Within PBE0-D3(BJ) on r²SCAN+rVV10 geometries, one He atom in SiO₂ in the amorphous state (at one cell's limiting aperture, a ring window of 9 Si and 9 O atoms, centered 2.24 Å from the closest atom of the undeformed glass, nearest contact He–O 2.34 Å) (remark: not checked against measurements; a learned potential made the glass) is found to have an Ea for permeation (highest transition state on the easiest route through the glass vs. the free gas) of 0.19 eV and a migration barrier from the lowest-energy site to the highest saddle point on the most favorable path through the glass of 0.23 eV.